DFT results

With PBEsol, we obtain for cubic Mg4La4CdHg3In4 (No. 215) (remark: doubtful: differences from other cells or methods may come from unequal k-meshes, smearings or other settings) a shear modulus (Hill average) of 15.58 GPa, a Young's modulus (Hill average) of 42.71 GPa, an elastic constant C11 of 70.35 GPa, an elastic constant C12 of 47.42 GPa and an elastic constant C44 of 19.14 GPa.
With PET-MAD-S 1.6 (machine-learned potential), we obtain for rhombohedral K5H4Br (No. 166) a shear modulus (Hill average) of 10.86 GPa, a Young's modulus (Hill average) of 25.96 GPa, an elastic constant C11 of 27.14 GPa, an elastic constant C12 of 6.78 GPa, an elastic constant C13 of 8.80 GPa and an elastic constant C33 of 24.85 GPa.